With DFT-HSE06, we obtain for Ge on Al's site next to interstitial N in wurtzite AlN in P63mc (charge -1, spin 1/2, about Cs symmetry, nucleus: Al with 4 N at 1.89 to 1.91 Å, 2.72 Å from the atom with the most spin, mean of 2 alike) (remark: this charge is never the stable one; the isotropic part lacks core polarization) an a_iso(²⁷Al) of -11.3 MHz and an axial part b of the aluminum-27 hyperfine interaction (A∥ = A_iso + 2b) of 2.68 MHz. Calculations on substitutional Bi on the Al site in corundum (Al₂O₃) (charge -1, spin 1/2, about C3 symmetry, nucleus: Al with 6 O at 1.85 to 2.00 Å, 4.65 Å from the atom with the most spin, mean of 3 alike) with PBEsol on HSE06 geometries (remark: the isotropic part lacks core polarization) yield an a_iso(²⁷Al) of 12.4 MHz and an axial part b of the aluminum-27 hyperfine interaction (A∥ = A_iso + 2b) of 0.69 MHz.